Calculated properties

gaseous MoCp(CO)2(NO), name: dicarbonyl(cyclopentadienyl)(nitrosyl)molybdenum by binary-encounter-Bethe (BEB) theory on Hartree-Fock orbitals with an ωB97M-V threshold (remark: not checked against measurements; its ionization threshold is unsure) -> electron-impact ionization rate coefficient (Maxwellian electrons, kT = 2 eV) 1e-15 m³/s, electron-impact ionization rate coefficient (Maxwellian electrons, kT = 3 eV) 6e-15 m³/s
InGaZnO4 in P2/m, N on O's site next to a vacancy of In, Ga and Zn ordered in rows, charge -1, spin 1/2, on the In site with 6 O at a mean 2.19 Å and the O site with 1 Ga and 3 In at a mean 2.15 Å, about C1 symmetry, nucleus: In with 5 O at 2.03 to 2.18 Å, 3.34 Å from the atom with the most spin by PBEsol on HSE06 geometries (remark: this charge is never the stable one; the isotropic part lacks core polarization) -> isotropic ¹¹⁵In hyperfine coupling a 13.7 MHz, axial ¹¹⁵In hyperfine coupling b (A∥ = a + 2b) 1.75 MHz
the gas-phase addition OsO4 + HF → OsO3(OH)F by ωB97M-V//ωB97X-D3(BJ) (remark: not checked against measurements) -> activation enthalpy at 298 K (from separated reactants, singlet path) 84.0 kJ/mol
MeOH adsorbed on bare Ge(111), with adatoms and rest atoms (2×2), coverage 0.60 per nm², intact by RPBE-D3//r2SCAN+rVV10 (remark: the same calculation in r2SCAN+rVV10 missed its lab check) -> adsorption energy (negative if bound) -0.31 eV
α-aluminum(III) oxide, Na-on-Al substitution, net spin 1 μB at charge -1 and 0 μB at charge -2 by DFT-HSE06 (remark: such values missed their lab check) -> relaxation energy (charge -1, from the geometry of charge -2) 1.03 eV, Huang Rhys factor (charge -1, from the geometry of charge -2) 14, effective phonon energy (charge -1, along the -1/-2 configuration coordinate) 60 meV, relaxation energy (charge -2, from the geometry of charge -1) 1.60 eV, Huang Rhys factor (charge -2, from the geometry of charge -1) 21, effective phonon energy (charge -2, along the -1/-2 configuration coordinate) 68 meV
interstitial Si near the interface of SiO2 on Si(001) (model 3), 0.2 Å into the amorphous SiO2 from interface 1, bonded to 2 O + 2 Si at charge +2, bonded to 1 O + 2 Si at charge 0 by HISS (remark: one site in one model; one charge is only metastable; the defect moves or rebonds away from this site; its depth differs with its charge; the same calculation in HSE06 missed its lab check) -> transition level above valence band of Si (+2/+1) -0.50 eV
monoclinic gallium sesquioxide, Li-on-Ga substitution next to a F-on-O substitution, charge +1, spin 1, on the Ga site with 4 O at a mean 1.84 Å and the O site with 3 Ga at a mean 1.91 Å, about Cs symmetry, nucleus: Ga with 4 O at 1.82 to 1.89 Å, 1.89 Å from the atom with the most spin, mean of 2 alike by DD-PBE0 on HSE06 geometries -> net spin on the atom (in its Voronoi cell) -0.006 electrons
solid Fe(C5H4F)2 (C5H4F has SMILES Fc1cc[cH-]c1), molecular crystal, space group P21/c, 4 formula units per primitive cell by r2SCAN-D4//rev-vdW-DF2 (remark: the same calculation in rev-vdW-DF2 missed its lab check on differences between like compounds) -> static sublimation energy (no vibrations) 83.6 kJ/mol, sublimation enthalpy at 298 K 77.7 kJ/mol, D4 dispersion part of the static sublimation energy 47.4 kJ/mol